{"compound": "amorphous InGaZnO4 with a low mass density of 4.75 g cm⁻³", "system": "O atom (neighbours Ga at 1.79 Å (which has 4 O), In at 2.09 Å (5 O), In at 2.21 Å (4 O); 2.82 Å from the defect) at an O vacancy (charge 0; the missing O was bonded to 1 In, 1 Ga and 1 Zn; nearest metals In at 1.5 Å, Zn at 1.7 Å, Ga at 2.7 Å, Zn at 2.9 Å and Zn at 3.5 Å), 1 eV broadening, energy scale calibrated to ZnO's measured peak", "method": "r2SCAN with a full core hole", "remark": "such values missed their lab check; a learned potential made the glass; includes a lasting rearrangement of the glass", "photon energy at which the O K-edge absorption cross section first reaches 0.25 Mb [eV]": 531.29, "centre of gravity of the oxygen K-edge X-ray absorption spectrum over 528–548 eV [eV]": 538.40, "O K-edge XAS peak position (1st of 4 peaks) [eV]": 533.4, "E_peak (O K-edge XAS, 2nd of 4 peaks) [eV]": 535.3, "oxygen K-edge NEXAFS peak position (3rd peak out of 4) [eV]": 537.3, "energy position of peak 4 of 4 in the O K-edge X-ray absorption near-edge structure [eV]": 541.9}